Simulation summary

We ran ωB97M-V/C-PCM//B3LYP-D4 on the reaction of HF and H<sub>3</sub>O⁺ in water with Si(SiH<sub>3</sub>)<sub>2</sub>(OH)-H that breaks its Si-H bond (a cluster representing silicon) (3 additional explicit water molecules, 1 M preassociated etchant, associative pathway) (remark: this method missed its lab check; the change with temperature is unreliable) and found that its common logarithm of the transition-state theory (TST) rate per bond per second with 1 molar pre-associated etchant at 80 °C is 1.2.

We ran CCSD(T)//ωB97X-D3(BJ) on the gas-phase oxidative addition Pt(CH3)2(CO) + N2H4 → Pt(CH3)2(NH2)2(CO) (remark: the same calculation in ωB97M-V missed its lab check on transition metals' reaction enthalpies) and found that its H(products) − H(reactants) at 298 K is -77.8 kJ/mol.